Relaxed structures from a DFT study of these cases:
- an O vacancy with added 2 H near the interface of SiO2 on Si(001) (model 3)
- an O vacancy near the interface of SiO2 on Si(001) (model 3)

They can include metastable forms and reference structures, such as a clean host or a free molecule. Learned potentials proposed many of the starting structures, and made any amorphous part.

A periodic cell (H8O68Si133, charge +4), relaxed in r2SCAN:
209
Lattice="10.8886 0 0 0 10.8886 0 0.5359 0.1607 30.0152" pbc="T T T"
O 2.85 8.182 0.161
O 8.375 2.678 0.257
Si 4.431 4.088 0.576
Si 1.693 7.088 0.567
Si 3.978 9.303 0.596
Si 1.319 1.256 0.659
Si 7.292 1.536 0.729
Si 7.481 7.346 0.737
Si 9.168 9.072 0.701
Si 9.487 3.762 0.804
Si 2.864 5.395 1.855
Si 5.622 8.187 1.944
Si 2.865 0.024 1.962
Si 5.704 2.748 2.042
Si 8.356 5.502 1.973
Si 0.12 8.196 1.973
Si 8.347 10.818 2.1
Si 0.115 2.603 2.16
Si 4.259 6.75 3.247
Si 4.266 1.366 3.315
Si 1.534 4.075 3.316
Si 1.497 9.553 3.323
Si 7.012 4.141 3.374
Si 9.751 6.775 3.372
Si 6.885 9.545 3.403
Si 9.677 1.265 3.484
Si 2.901 2.723 4.709
Si 0.206 5.42 4.75
Si 5.6 5.46 4.737
Si 2.894 8.14 4.658
Si 8.323 8.151 4.715
Si 5.574 0.028 4.774
Si 8.33 2.726 4.774
Si 0.184 10.832 4.824
Si 1.543 1.359 6.093
Si 6.958 1.373 6.115
Si 4.256 4.082 6.081
Si 9.723 4.065 6.103
Si 1.561 6.799 6.075
Si 6.972 6.807 6.092
Si 4.221 9.506 6.069
Si 9.674 9.485 6.119
Si 0.181 2.703 7.49
Si 5.609 2.735 7.485
Si 2.907 5.443 7.478
Si 8.344 5.43 7.459
Si 0.18 8.133 7.466
Si 5.6 8.172 7.464
Si 2.883 10.87 7.468
Si 8.327 10.888 7.483
Si 4.237 1.363 8.806
Si 1.55 4.065 8.829
Si 6.994 4.079 8.834
Si 4.266 6.806 8.845
Si 9.712 6.776 8.818
Si 1.52 9.511 8.825
Si 6.953 9.534 8.83
Si 9.696 1.349 8.852
Si 2.907 2.71 10.214
Si 8.343 2.725 10.234
Si 0.185 5.415 10.192
Si 5.643 5.438 10.206
Si 8.333 8.144 10.156
Si 2.887 8.169 10.213
Si 5.585 10.918 10.186
Si 11.061 10.865 10.212
Si 9.671 9.488 11.527
Si 1.548 1.337 11.565
Si 6.918 1.389 11.566
Si 4.286 4.078 11.566
Si 9.737 4.078 11.591
Si 1.547 6.759 11.553
Si 7.014 6.794 11.56
Si 4.231 9.576 11.557
Si 5.624 8.195 12.838
Si 8.261 10.847 12.839
Si 11.109 2.699 12.938
Si 2.948 5.429 12.936
Si 11.013 8.083 12.87
Si 5.605 2.761 13.015
Si 8.39 5.455 12.965
Si 2.879 10.902 12.996
Si 9.62 1.311 14.136
Si 4.31 6.883 14.232
Si 1.463 9.42 14.197
Si 1.637 4.033 14.312
Si 6.951 9.493 14.256
Si 4.241 1.399 14.406
Si 7.022 4.146 14.359
Si 9.746 6.781 14.382
Si 10.928 10.771 15.447
Si 8.419 2.717 15.618
Si 2.853 8.14 15.58
Si 5.592 10.836 15.645
Si 0.293 5.38 15.67
Si 5.813 5.739 15.65
Si 8.357 8.22 15.663
Si 3.112 2.916 15.867
O 1.104 0.932 16.129
Si 7.264 1.093 16.837
Si 10.17 3.66 16.881
Si 4.329 4.593 16.925
Si 4.026 9.625 16.923
Si 1.893 6.514 16.991
Si 9.451 9.796 16.976
Si 6.929 7.168 17.193
Si 0.863 1.995 17.33
O 2.392 2.578 17.36
O 3.137 5.564 17.547
O 8.342 10.941 17.495
H 3.142 10.587 17.64
O 6.433 1.998 18.241
H 9.748 4.053 18.248
O 1.133 7.181 18.265
O 10.052 9.021 18.288
Si 5.426 8.541 18.387
O 11.194 1.162 18.595
Si 5.822 3.639 18.6
H 5.948 1.385 18.853
O 7.412 4.399 18.879
O 9.568 6.487 18.958
Si 10.687 7.7 18.999
Si 7.984 6.199 19.11
O 6.105 9.802 19.229
H 7.977 3.789 19.395
O 4.85 7.499 19.521
O 5.247 3.441 20.068
Si 10.827 1.191 20.175
O 4.881 0.918 20.406
O 9.215 1.058 20.449
O 11.099 8.108 20.495
O 0.44 2.618 20.717
O 7.664 6.301 20.679
Si 5.666 10.398 20.687
O 0.649 10.778 20.829
Si 4.56 2.366 21.115
Si 4.524 7.707 21.112
O 2.999 2.634 21.163
O 1.607 4.909 21.343
O 3.026 7.209 21.395
O 4.733 9.301 21.417
Si 10.939 9.404 21.461
O 6.996 10.787 21.481
Si 1.583 3.298 21.635
O 9.335 9.607 21.649
Si 8.574 0.144 21.657
O 5.542 6.841 22.009
Si 6.985 6.147 22.178
Si 2.345 6.022 22.268
O 5.303 2.499 22.525
O 6.918 4.563 22.518
O 0.803 9.142 22.847
O 8.821 0.89 23.049
O 3.514 5.204 23.036
O 1.213 2.93 23.149
O 7.762 6.921 23.346
O 1.389 6.649 23.394
Si 6.209 3.456 23.49
H 1.712 3.299 23.887
Si 0.704 7.991 23.981
O 7.229 2.52 24.303
O 10.064 7.643 24.256
Si 8.121 1.176 24.476
O 5.305 4.228 24.578
Si 3.928 5.069 24.591
Si 8.616 7.167 24.708
O 7.205 10.783 24.897
O 2.724 4.205 25.26
O 4.121 6.513 25.275
O 1.388 8.507 25.327
O 9.317 1.44 25.522
O 8.707 5.761 25.521
O 8 8.342 25.642
O 5.477 8.788 25.673
H 2.852 10.523 25.821
Si 6.916 9.522 25.887
O 0.786 2.664 26.15
Si 4.597 7.61 26.376
Si 2.193 9.367 26.434
Si 10.186 2.209 26.636
Si 2.067 3.544 26.583
O 9.398 3.579 27.016
Si 9.007 5.155 26.993
O 3.31 8.336 27.045
O 3.178 2.598 27.273
O 5.363 4.121 27.389
O 6.962 10.136 27.398
O 5.468 6.8 27.49
O 1.691 4.746 27.591
O 1.168 9.908 27.576
O 5.427 1.419 27.718
O 10.236 6.011 27.657
O 10.395 1.145 27.855
O 7.667 5.334 27.877
Si 4.619 2.795 27.964
Si 6.075 5.42 28.073
Si 6.198 0.197 28.452
Si 0.625 5.512 28.519
Si 11.065 10.726 28.547
O 9.945 9.701 29.154
O 1.418 6.715 29.267
H 7.718 7.269 29.325
O 5.143 10.174 29.29
O 7.266 0.886 29.46
O 4.438 3.089 29.561
O 10.947 4.457 29.606
H 2.375 2.332 29.657
O 5.782 5.346 29.685
O 0.954 0.296 29.899

A periodic cell (H8O68Si133, charge +4), relaxed in r2SCAN:
209
Lattice="10.8886 0 0 0 10.8886 0 0.5359 0.1607 30.0152" pbc="T T T"
O 2.856 8.174 0.164
O 8.384 2.672 0.259
Si 4.432 4.084 0.575
Si 1.697 7.08 0.566
Si 3.98 9.297 0.602
Si 1.321 1.25 0.662
Si 7.297 1.533 0.726
Si 7.487 7.338 0.733
Si 9.17 9.067 0.697
Si 9.5 3.754 0.803
Si 2.87 5.39 1.859
Si 5.631 8.181 1.944
Si 2.867 0.017 1.966
Si 5.71 2.746 2.041
Si 8.367 5.496 1.97
Si 0.125 8.192 1.971
Si 8.354 10.813 2.097
Si 0.127 2.6 2.165
Si 4.271 6.743 3.247
Si 4.276 1.36 3.313
Si 1.546 4.07 3.321
Si 1.506 9.544 3.326
Si 7.024 4.134 3.372
Si 9.762 6.768 3.371
Si 6.896 9.537 3.402
Si 9.688 1.257 3.481
Si 2.915 2.717 4.711
Si 5.614 5.454 4.737
Si 2.907 8.133 4.659
Si 8.336 8.146 4.714
Si 8.344 2.719 4.771
Si 0.218 5.416 4.75
Si 0.195 10.826 4.825
Si 5.587 10.911 4.771
Si 1.559 1.352 6.094
Si 6.976 1.364 6.111
Si 4.274 4.073 6.081
Si 9.738 4.057 6.101
Si 1.579 6.79 6.076
Si 6.989 6.799 6.093
Si 4.238 9.498 6.067
Si 9.69 9.477 6.119
Si 0.197 2.698 7.49
Si 5.632 2.728 7.481
Si 2.926 5.435 7.478
Si 8.363 5.422 7.456
Si 0.199 8.126 7.464
Si 5.619 8.165 7.464
Si 2.903 10.862 7.465
Si 8.346 10.881 7.482
Si 4.267 1.35 8.8
Si 1.57 4.056 8.83
Si 7.016 4.071 8.833
Si 4.287 6.797 8.844
Si 9.734 6.766 8.813
Si 1.543 9.501 8.822
Si 6.977 9.524 8.831
Si 9.717 1.341 8.852
Si 2.936 2.696 10.2
Si 8.364 2.718 10.233
Si 0.21 5.413 10.192
Si 5.668 5.432 10.204
Si 8.358 8.132 10.153
Si 2.911 8.162 10.209
Si 0.196 10.854 10.206
Si 5.612 10.909 10.188
Si 9.698 9.476 11.522
Si 1.589 1.316 11.552
Si 6.947 1.377 11.571
Si 4.306 4.066 11.554
Si 9.761 4.074 11.585
Si 1.568 6.764 11.557
Si 7.04 6.786 11.56
Si 4.264 9.558 11.556
Si 5.659 8.189 12.847
Si 8.293 10.827 12.837
Si 0.26 2.684 12.902
Si 2.985 5.434 12.922
Si 11.04 8.091 12.884
Si 5.624 2.761 13.007
Si 8.414 5.447 12.964
Si 2.907 10.872 12.995
Si 9.686 1.291 14.097
Si 4.349 6.865 14.238
Si 1.513 9.396 14.235
Si 1.646 4.045 14.278
Si 6.977 9.493 14.269
Si 4.295 1.342 14.394
Si 7.047 4.13 14.35
Si 9.762 6.787 14.381
Si 8.425 2.639 15.542
Si 10.99 10.787 15.455
Si 2.907 8.099 15.617
Si 3.189 2.951 15.746
Si 0.316 5.383 15.658
Si 5.852 5.731 15.662
Si 8.38 8.222 15.677
Si 5.657 10.841 15.688
O 1.139 1.012 16.148
Si 10.075 3.706 16.817
Si 7.28 1.14 16.93
Si 4.062 9.626 16.925
Si 4.425 4.541 16.965
Si 1.925 6.462 17.02
Si 9.481 9.813 16.977
Si 6.952 7.169 17.224
Si 0.685 2.02 17.322
O 2.288 2.664 17.433
O 8.385 10.945 17.508
O 3.104 5.397 17.582
H 3.138 10.579 17.604
H 2.383 3.474 17.973
O 6.598 2.086 18.119
H 9.659 4.094 18.18
O 10.116 9 18.249
O 1.157 7.113 18.297
Si 5.432 8.546 18.416
O 11.097 1.174 18.59
Si 5.915 3.48 18.582
O 7.429 4.445 18.997
O 9.576 6.48 18.967
Si 10.704 7.68 19.001
Si 7.988 6.183 19.147
O 6.086 9.794 19.269
O 4.827 7.479 19.51
H 7.897 3.888 19.651
O 5.286 3.339 20.038
Si 10.771 1.225 20.189
O 9.173 1.12 20.484
O 11.099 8.128 20.49
O 4.679 0.828 20.558
O 0.428 2.658 20.67
O 7.704 6.367 20.72
Si 5.615 10.409 20.712
O 0.606 10.81 20.817
Si 4.524 2.344 21.101
O 2.982 2.755 21.072
Si 4.521 7.671 21.111
O 1.524 4.954 21.354
O 3.006 7.208 21.386
Si 10.893 9.43 21.442
O 4.778 9.238 21.459
O 6.944 10.86 21.487
Si 1.563 3.338 21.609
O 9.284 9.625 21.585
Si 8.524 0.166 21.656
O 5.504 6.746 21.986
Si 6.978 6.131 22.182
Si 2.3 6.05 22.271
O 5.23 2.539 22.529
O 6.953 4.536 22.49
O 0.737 9.188 22.842
O 3.447 5.202 23.037
O 8.813 0.854 23.073
O 1.218 2.904 23.112
O 1.363 6.702 23.397
O 7.692 6.913 23.386
Si 6.19 3.46 23.463
H 1.722 3.256 23.855
Si 0.654 8.034 23.974
O 10.014 7.666 24.23
O 7.189 2.502 24.281
Si 8.091 1.169 24.481
O 5.317 4.282 24.546
Si 3.91 5.071 24.577
Si 8.584 7.169 24.718
O 7.18 10.777 24.912
O 2.737 4.171 25.257
O 4.08 6.516 25.268
O 1.325 8.554 25.326
O 9.276 1.454 25.538
O 8.72 5.765 25.528
O 7.975 8.333 25.669
O 5.451 8.787 25.681
H 2.842 10.532 25.813
Si 6.891 9.516 25.898
O 0.768 2.659 26.142
Si 4.562 7.608 26.369
Si 2.168 9.384 26.426
Si 10.167 2.214 26.639
Si 2.052 3.536 26.575
O 9.394 3.59 27.033
Si 8.995 5.163 27.003
O 3.272 8.335 27.03
O 3.148 2.593 27.296
O 5.337 4.116 27.385
O 6.945 10.13 27.409
O 5.428 6.795 27.486
O 1.666 4.755 27.56
O 1.168 9.932 27.586
O 5.409 1.417 27.721
O 10.211 6.019 27.691
O 10.38 1.154 27.862
O 7.64 5.339 27.863
Si 4.598 2.79 27.967
Si 6.049 5.418 28.062
Si 6.187 0.2 28.456
Si 0.619 5.51 28.517
Si 11.053 10.737 28.552
O 9.939 9.701 29.152
O 1.425 6.704 29.268
H 7.722 7.256 29.323
O 5.136 10.179 29.301
O 7.259 0.893 29.458
O 4.434 3.083 29.568
O 10.967 4.442 29.608
H 2.38 2.318 29.657
O 5.77 5.345 29.678
O 0.932 0.302 29.914

A periodic cell (H8O68Si133, charge +2), relaxed in r2SCAN:
209
Lattice="10.8886 0 0 0 10.8886 0 0.5359 0.1607 30.0152" pbc="T T T"
O 2.847 8.182 0.147
O 8.355 2.694 0.241
Si 4.428 4.096 0.619
Si 1.69 7.092 0.6
Si 3.966 9.305 0.622
Si 1.326 1.279 0.701
Si 9.182 9.091 0.749
Si 7.284 1.551 0.765
Si 9.466 3.769 0.823
Si 7.49 7.372 0.775
Si 2.852 5.4 1.844
Si 5.613 8.203 1.946
Si 2.865 0.027 1.967
Si 5.71 2.763 2.048
Si 8.361 5.511 1.972
Si 0.131 8.199 1.974
Si 8.336 10.838 2.097
Si 0.079 2.609 2.167
Si 4.264 1.38 3.328
Si 1.524 4.077 3.321
Si 4.256 6.753 3.263
Si 7.017 4.155 3.399
Si 9.753 6.783 3.383
Si 1.494 9.562 3.351
Si 6.878 9.559 3.413
Si 9.666 1.263 3.519
Si 2.892 8.147 4.641
Si 2.896 2.734 4.697
Si 0.204 5.426 4.743
Si 5.595 5.463 4.727
Si 8.319 8.164 4.697
Si 5.571 0.038 4.769
Si 8.329 2.734 4.764
Si 0.183 10.844 4.821
Si 1.542 1.373 6.099
Si 6.953 1.389 6.12
Si 4.249 4.091 6.087
Si 9.719 4.072 6.107
Si 1.561 6.81 6.076
Si 6.968 6.819 6.088
Si 4.215 9.514 6.068
Si 9.67 9.493 6.121
Si 8.339 5.442 7.437
Si 0.172 8.142 7.448
Si 5.601 8.184 7.445
Si 2.879 10.881 7.449
Si 0.18 2.715 7.476
Si 5.603 2.745 7.471
Si 2.905 5.456 7.463
Si 8.326 10.898 7.465
Si 4.235 1.37 8.801
Si 9.694 1.361 8.846
Si 1.545 4.079 8.824
Si 6.99 4.094 8.825
Si 4.266 6.823 8.839
Si 9.707 6.783 8.809
Si 1.514 9.523 8.813
Si 6.95 9.548 8.822
Si 8.33 8.156 10.136
Si 2.904 2.72 10.192
Si 8.339 2.74 10.214
Si 11.067 5.425 10.176
Si 5.642 5.453 10.189
Si 2.884 8.188 10.192
Si 5.584 10.93 10.172
Si 11.059 10.875 10.195
Si 4.283 4.09 11.547
Si 1.54 6.776 11.534
Si 9.667 9.499 11.512
Si 1.548 1.349 11.554
Si 6.918 1.404 11.555
Si 9.734 4.087 11.584
Si 7.013 6.81 11.551
Si 4.227 9.594 11.55
Si 5.619 8.213 12.825
Si 8.263 10.863 12.82
Si 11.105 2.702 12.924
Si 2.942 5.445 12.905
Si 11.01 8.096 12.854
Si 5.601 2.78 12.997
Si 8.389 5.468 12.954
Si 2.884 10.929 12.992
Si 9.625 1.311 14.134
Si 4.311 6.878 14.211
Si 1.454 9.442 14.18
Si 6.945 9.519 14.237
Si 1.639 4.048 14.287
Si 7.017 4.157 14.347
Si 4.241 1.439 14.414
Si 9.739 6.805 14.376
Si 2.872 8.17 15.546
Si 10.932 10.777 15.459
Si 8.413 2.72 15.598
Si 5.822 5.769 15.639
Si 8.335 8.242 15.647
Si 5.606 10.875 15.639
Si 11.154 5.348 15.65
Si 3.088 2.965 15.878
O 1.114 0.932 16.153
Si 7.282 1.113 16.855
Si 10.136 3.65 16.897
Si 4.471 4.512 16.946
Si 1.812 6.585 16.916
Si 4.038 9.653 16.903
Si 9.442 9.789 16.973
Si 6.963 7.16 17.204
Si 0.841 2.005 17.337
O 2.353 2.641 17.369
O 8.351 10.943 17.504
H 3.14 10.584 17.645
O 3.214 5.652 17.688
O 1.115 7.186 18.249
O 6.499 2.003 18.251
H 9.699 4.034 18.253
Si 5.42 8.513 18.331
O 10.016 8.981 18.285
H 3.58 6.198 18.429
O 11.199 1.167 18.612
Si 5.996 3.679 18.641
O 7.38 4.503 18.817
H 5.994 1.411 18.862
O 9.561 6.405 18.914
Si 10.625 7.644 18.987
Si 7.964 6.055 19.086
O 6.122 9.706 19.24
O 4.685 7.462 19.418
O 5.256 3.433 20.038
Si 10.818 1.129 20.186
O 4.936 0.89 20.374
O 9.213 0.968 20.456
O 11.058 8.031 20.484
O 7.692 6.335 20.664
Si 5.668 10.345 20.67
O 0.447 2.52 20.798
O 0.644 10.69 20.792
Si 4.6 2.347 21.074
O 3.028 2.575 21.12
Si 4.466 7.669 21.05
O 1.618 4.824 21.366
O 2.982 7.138 21.362
O 4.672 9.262 21.351
Si 10.929 9.331 21.45
O 6.988 10.684 21.5
Si 1.622 3.211 21.66
O 9.334 9.541 21.679
Si 8.566 10.962 21.67
O 5.519 6.814 21.901
Si 6.979 6.149 22.128
Si 2.332 5.961 22.282
O 5.319 2.481 22.498
O 6.9 4.571 22.496
O 0.822 9.073 22.823
O 3.526 5.19 23.049
O 8.809 0.836 23.051
O 1.331 2.839 23.189
O 7.68 6.928 23.348
O 1.368 6.591 23.397
Si 6.217 3.449 23.464
H 1.806 3.257 23.918
Si 0.674 7.938 23.972
O 10.019 7.608 24.181
O 7.252 2.521 24.264
Si 8.125 1.171 24.477
O 5.309 4.193 24.569
Si 3.945 5.052 24.609
Si 8.574 7.165 24.692
O 7.191 10.799 24.919
O 2.733 4.205 25.279
O 4.155 6.506 25.264
O 1.327 8.448 25.332
O 9.335 1.45 25.498
O 8.683 5.772 25.519
O 8 8.363 25.623
O 5.475 8.792 25.692
H 2.802 10.465 25.754
Si 6.91 9.534 25.914
O 0.788 2.68 26.168
Si 4.597 7.605 26.387
Si 2.149 9.332 26.421
Si 10.184 2.214 26.641
Si 2.07 3.554 26.616
O 9.377 3.582 26.989
Si 8.999 5.162 26.996
O 3.282 8.311 27.015
O 3.182 2.607 27.294
O 5.361 4.127 27.393
O 6.961 10.143 27.417
O 5.461 6.799 27.499
O 1.138 9.904 27.547
O 1.692 4.766 27.602
O 10.24 6.007 27.639
O 5.426 1.419 27.721
O 10.381 1.137 27.84
O 7.661 5.345 27.874
Si 4.628 2.797 27.991
Si 6.07 5.419 28.1
Si 6.192 0.203 28.487
Si 0.615 5.519 28.545
Si 11.068 10.733 28.56
O 9.963 9.719 29.187
O 1.399 6.723 29.287
O 5.13 10.171 29.295
H 7.738 7.295 29.357
O 7.253 0.898 29.481
O 4.464 3.092 29.577
O 10.923 4.447 29.596
H 2.394 2.396 29.742
O 5.779 5.348 29.698
O 1.012 0.334 29.852

A periodic cell (H8O68Si133, charge +2), relaxed in r2SCAN:
209
Lattice="10.8886 0 0 0 10.8886 0 0.5359 0.1607 30.0152" pbc="T T T"
O 2.806 8.192 0.146
O 8.321 2.703 0.249
Si 4.376 4.109 0.636
Si 1.654 7.101 0.607
Si 3.921 9.319 0.622
Si 1.27 1.3 0.719
Si 9.133 9.099 0.723
Si 7.24 1.574 0.782
Si 9.434 3.775 0.832
Si 7.442 7.377 0.761
Si 2.802 5.409 1.855
Si 5.566 8.204 1.94
Si 2.807 0.028 1.968
Si 8.31 5.516 1.964
Si 0.076 8.203 1.963
Si 5.655 2.769 2.058
Si 8.289 10.837 2.088
Si 10.922 2.62 2.189
Si 4.211 1.375 3.329
Si 1.477 4.084 3.332
Si 4.207 6.753 3.264
Si 1.439 9.557 3.348
Si 6.967 4.158 3.401
Si 9.701 6.783 3.375
Si 6.832 9.556 3.406
Si 9.618 1.252 3.517
Si 2.833 8.139 4.637
Si 2.84 2.725 4.696
Si 0.143 5.423 4.742
Si 5.533 5.451 4.729
Si 8.262 8.153 4.693
Si 5.516 0.025 4.764
Si 8.272 2.718 4.757
Si 0.126 10.83 4.823
Si 1.489 1.36 6.093
Si 6.901 1.369 6.117
Si 4.189 4.067 6.093
Si 9.66 4.056 6.096
Si 1.501 6.8 6.072
Si 6.903 6.808 6.079
Si 4.157 9.499 6.062
Si 9.613 9.474 6.12
Si 8.255 5.409 7.414
Si 10.993 8.116 7.45
Si 5.537 8.168 7.442
Si 2.82 10.862 7.44
Si 5.539 2.705 7.471
Si 11.008 2.696 7.465
Si 2.839 5.44 7.457
Si 8.265 10.87 7.466
Si 4.191 1.31 8.812
Si 9.636 1.337 8.833
Si 1.48 4.06 8.812
Si 6.913 4.062 8.817
Si 9.608 6.747 8.78
Si 4.204 6.799 8.831
Si 1.455 9.504 8.798
Si 6.889 9.516 8.831
Si 10.943 5.381 10.136
Si 8.247 8.1 10.14
Si 2.867 2.698 10.155
Si 8.25 2.69 10.192
Si 5.574 5.429 10.187
Si 2.822 8.169 10.175
Si 10.996 10.846 10.178
Si 5.527 10.861 10.22
Si 1.403 6.773 11.432
Si 1.522 1.326 11.493
Si 4.225 4.059 11.54
Si 9.585 9.463 11.481
Si 6.871 1.358 11.585
Si 9.611 4.04 11.559
Si 6.933 6.758 11.589
Si 4.186 9.487 11.611
Si 11.001 2.626 12.817
Si 2.746 5.407 12.752
Si 10.937 8.09 12.819
Si 8.186 10.757 12.846
Si 2.869 10.934 12.949
Si 5.57 2.768 13.02
Si 8.301 5.418 12.99
Si 5.549 8.072 12.97
Si 9.665 1.163 14.068
Si 1.459 4.021 14.131
Si 1.411 9.479 14.083
Si 4.029 6.713 14.205
Si 9.667 6.791 14.332
Si 6.868 9.459 14.346
Si 4.233 1.413 14.402
Si 7.07 4.013 14.456
Si 2.774 8.237 15.443
Si 8.516 2.524 15.515
Si 10.977 10.74 15.47
Si 3.043 3.083 15.607
Si 11.083 5.363 15.575
Si 8.297 8.137 15.708
Si 5.618 10.926 15.753
Si 4.214 5.109 15.945
O 1.158 0.896 16.174
Si 6.371 4.949 16.599
Si 10.157 3.611 16.797
Si 1.696 6.699 16.789
Si 4.081 9.537 16.866
Si 7.405 1.089 16.993
Si 9.495 9.685 16.967
O 2.455 2.79 17.166
Si 0.97 2.074 17.273
O 3.158 5.776 17.302
Si 7.17 6.995 17.462
O 8.443 10.828 17.527
H 3.192 10.335 17.764
H 3.604 6.232 18.049
H 9.646 3.997 18.128
O 7.046 2.027 18.334
O 1.224 7.188 18.257
Si 5.483 8.4 18.32
O 10.099 8.915 18.288
Si 6.756 3.607 18.499
O 0.559 1.327 18.645
H 4.495 3.84 19.117
Si 10.801 7.68 19.073
O 6.11 9.706 19.122
O 9.825 6.385 19.204
O 7.766 4.481 19.423
Si 8.238 6.088 19.418
O 5.283 3.457 19.538
O 4.705 7.453 19.452
Si 10.969 1.285 20.191
O 4.856 0.905 20.335
O 9.361 1.133 20.415
O 0.425 8.2 20.502
Si 5.723 10.421 20.529
Si 4.665 2.408 20.85
O 0.556 2.684 20.819
O 3.162 2.921 20.787
O 7.906 6.597 20.918
O 0.774 10.86 20.852
Si 4.535 7.745 21.07
O 4.821 9.328 21.325
O 7.073 10.853 21.267
O 1.638 4.998 21.406
O 3.037 7.307 21.447
Si 11.032 9.485 21.449
Si 8.644 0.18 21.537
O 9.414 9.645 21.504
Si 1.784 3.382 21.581
O 5.56 6.849 21.919
O 5.473 2.734 22.171
Si 2.358 6.128 22.329
Si 7.045 6.319 22.273
O 7.042 4.734 22.613
O 0.779 9.233 22.897
O 8.827 0.823 22.992
O 1.796 2.808 23.07
O 3.534 5.313 23.074
Si 6.266 3.532 23.375
O 1.376 6.74 23.43
O 7.589 7.129 23.543
H 2.076 3.31 23.848
Si 0.655 8.068 24.015
O 7.208 2.487 24.135
O 10.012 7.685 24.232
Si 8.12 1.17 24.403
O 5.269 4.134 24.487
Si 3.963 5.077 24.614
Si 8.587 7.269 24.819
O 7.208 10.802 24.893
O 2.727 4.249 25.266
O 4.229 6.496 25.313
O 9.306 1.51 25.434
O 1.312 8.56 25.378
O 8.682 5.834 25.572
O 5.521 8.799 25.701
O 8.077 8.45 25.8
H 2.839 10.536 25.83
Si 6.928 9.587 25.951
O 0.758 2.708 26.099
Si 4.632 7.631 26.412
Si 2.177 9.393 26.469
Si 10.163 2.235 26.595
Si 2.025 3.587 26.581
O 9.372 3.602 26.982
Si 8.971 5.176 27.032
O 3.306 8.34 27.011
O 3.12 2.641 27.284
O 5.283 4.181 27.394
O 6.919 10.238 27.428
O 1.619 4.791 27.563
O 5.477 6.849 27.554
O 1.18 9.94 27.621
O 5.359 1.469 27.731
O 10.182 6.03 27.71
O 10.364 1.136 27.774
O 7.62 5.304 27.895
Si 4.557 2.844 27.993
Si 6.036 5.438 28.128
Si 6.126 0.26 28.503
Si 0.582 5.523 28.563
Si 11.033 10.759 28.561
O 9.921 9.733 29.161
O 1.386 6.719 29.288
H 7.685 7.298 29.345
O 5.075 10.203 29.297
O 7.186 0.948 29.498
O 4.389 3.133 29.577
O 10.92 4.435 29.616
H 2.35 2.399 29.749
O 5.746 5.354 29.724
O 0.898 0.392 29.887
